Q: What does DD-RSH-CAM give for a P-on-O substitution (site 2 of 2) in YK3B2O6 [Pnnm] (1 in every 24 substituted)?
A: The calculated energy gap between occupied and unoccupied states is 4.217 eV, the net magnetic moment of the simulation cell (spin only) is 1 μB and the maximum local spin moment is 0.296 μB.

Q: What does DFT-PBEsol give for Sn substituting for Si in β-MoSi2 [P6222] (16.7% Sn)?
A: The calculated energy gap between occupied and unoccupied states is 0.000 eV.

Task: estimate the DFT-PBEsol result for a Bi-on-Te substitution (next to 4 Hg) in ordered Cd0.2Hg0.8Se0.4Te0.6 [F222] (1 in every 9 substituted).
Answer: calculated energy gap between occupied and unoccupied states 0.000 eV

Task: estimate the DFT-HSE06 result for a neutral Cl vacancy (site 2 of 3) in HMnCl3 [P-1] (30-atom host supercell) (remark: not the ground state).
Answer: calculated energy gap between occupied and unoccupied states 1.977 eV, net magnetic moment of the simulation cell (spin only) 29 μB and maximum local spin moment 4.582 μB

Q: What does DD-RSH-CAM give for O substituting for F in K5H4F [Immm] (1 in 5)?
A: The calculated energy gap between occupied and unoccupied states is 5.558 eV, the net magnetic moment of the simulation cell (spin only) is 1 μB and the maximum local spin moment is 0.970 μB.

Q: What does DFT (LDA) give for a Te-on-S substitution in copper zinc tin sulphide (Cu2ZnSnS4) [I-4] (1 in every 16 substituted)?
A: The calculated energy gap between occupied and unoccupied states is 0.086 eV.

Task: estimate the DFT-HSE06 result for Sn2Si2CGe3 [Cmm2].
Answer: calculated energy gap between occupied and unoccupied states 0.178 eV

Q: What does DFT-HSE06 give for N substituting for Si in BaSi2 [P4332] (6.25% N)?
A: The calculated energy gap between occupied and unoccupied states is 0.000 eV.

Q: What does vdW-DF3-opt2 give for Pb5SnS5Te [P3m1]?
A: The calculated energy gap between occupied and unoccupied states is 0.066 eV.

Task: estimate the DFT-HSE06 result for a Pb-on-Sn substitution in SnHgCu2Te4 [I-42m] (1 in every 4 substituted).
Answer: calculated energy gap between occupied and unoccupied states 0.000 eV

Task: estimate the CAM-B3LYP result for a P-on-O substitution (site 2 of 2) in ScY3O6 [R-3] (1 in every 24 substituted).
Answer: calculated energy gap between occupied and unoccupied states 4.565 eV, net magnetic moment of the simulation cell (spin only) 1 μB and maximum local spin moment 0.534 μB

Q: What does DFT (LDA) give for In2Ga4As3Sb3 [P31m]?
A: The calculated energy gap between occupied and unoccupied states is 0.000 eV.

Task: estimate the DFT-r2SCAN result for a C-on-P substitution in PbKP [P63mc] (C doping level: 25%).
Answer: calculated energy gap between occupied and unoccupied states 0.048 eV

Q: What does DFT-r2SCAN give for a neutral Sb vacancy (site 2 of 2) in In7PAs4Sb2 [P1] (28-atom cell)?
A: The calculated energy gap between occupied and unoccupied states is 0.000 eV.

Task: estimate the DFT-HSE06 result for a Ni-on-Bi substitution in tetragonal zircon bismuth vanadium tetraoxide [I41/amd] (1 in every 8 substituted).
Answer: calculated energy gap between occupied and unoccupied states 1.508 eV, net magnetic moment of the simulation cell (spin only) 3 μB and maximum local spin moment 2.086 μB

Task: estimate the DFT-PBEsol result for a neutral Se vacancy (next to 1 Cd and 3 Hg) in Cd2Hg2SSe3 [R3m] (32-atom cell).
Answer: calculated energy gap between occupied and unoccupied states 0.121 eV

Q: What does PBEsol+D3(BJ) give for Br substituting for N (site 2 of 2) in Mg3N2 [Ia-3] (1 in 16)?
A: The calculated energy gap between occupied and unoccupied states is 0.000 eV.

Q: What does DD-r²SCANH give for TlLiNa2Cl6 [R3]?
A: The calculated energy gap between occupied and unoccupied states is 5.587 eV.

Task: estimate the DFT-HSE06 result for a Sn-on-Sb substitution (site 4 of 4) in In7As3Sb4 [R3m] (Sn doping level: 25%).
Answer: calculated energy gap between occupied and unoccupied states 0.000 eV

Task: estimate the AM05 result for a Sb-on-Pb substitution in pyrite-type plumbic oxide [Pa-3] (1 in every 8 substituted).
Answer: calculated energy gap between occupied and unoccupied states 0.000 eV

Task: estimate the DFT-HSE06 result for a Pb-on-In substitution in ordered In0.5Ga0.25Al0.25Te [I-42m] (1 in every 8 substituted).
Answer: calculated energy gap between occupied and unoccupied states 0.000 eV

Task: estimate the DFT-r2SCAN result for In6NAs5 [Cm].
Answer: calculated energy gap between occupied and unoccupied states 0.045 eV

Task: estimate the BEEF-vdW result for a Te-on-Sb substitution in Ga4NAs2Sb [I-4] (1 in every 4 substituted).
Answer: calculated energy gap between occupied and unoccupied states 0.000 eV

Task: estimate the PBEsol+D3 result for a P-on-Te substitution (site 2 of 2) in SnCdCu2SeTe3 [Cm] (P doping level: 16.7%).
Answer: calculated energy gap between occupied and unoccupied states 0.000 eV

Q: What does RS-DDH give for a neutral Mn vacancy in cotunnite-type manganous fluoride [Pnma] (24-atom host supercell) (remark: not the ground state)?
A: The calculated energy gap between occupied and unoccupied states is 3.386 eV, the net magnetic moment of the simulation cell (spin only) is 33 μB and the maximum local spin moment is 4.438 μB.

Task: estimate the DFT-PBEsol result for a neutral Nb vacancy (site 4 of 4) in ordered NbAs0.5P0.5 [Cm] (24-atom host supercell).
Answer: calculated energy gap between occupied and unoccupied states 0.000 eV

Q: What does DFT-r2SCAN give for RhAs3 [Im-3]?
A: The calculated energy gap between occupied and unoccupied states is 0.000 eV.

Q: What does DFT-HSE06 give for a Pb-on-Tl substitution in TlKTe5 [Cm] (1 in every 4 substituted)?
A: The calculated energy gap between occupied and unoccupied states is 0.000 eV.

Q: What does revM11 give for a neutral Cl vacancy in SnAgCsCl6 [P312] (27-atom host supercell)?
A: The calculated energy gap between occupied and unoccupied states is 5.928 eV, the net magnetic moment of the simulation cell (spin only) is 1 μB and the maximum local spin moment is 0.320 μB.

Task: estimate the PBEsol+D3 result for a neutral Ga vacancy (site 1 of 2) in Al2GaAs3 [Pm] (24-atom host supercell).
Answer: calculated energy gap between occupied and unoccupied states 0.000 eV

Task: estimate the vdW-DF2 result for a neutral Mo-on-Te antisite (site 3 of 3) in ordered MoS0.5Te1.5 [P-6m2] (36-atom host supercell) (remark: doubtful: the moment doesn't fit the electron count, so bands are partly filled on this k-mesh).
Answer: calculated energy gap between occupied and unoccupied states 0.000 eV

Q: What does r²SCAN+rVV10 give for a Ti-on-Bi substitution (next to 6 Te) in Bi2Sb4Se3Te6 [P3m1] (1 in every 6 substituted)?
A: The calculated energy gap between occupied and unoccupied states is 0.000 eV.